DFT results

AlAsGa<sub>2</sub>N<sub>2</sub> [P3m1], at a pressure of 6 GPa by r2SCAN (remark: without LO-TO splitting) -> highest optical phonon frequency at Γ 735 cm-1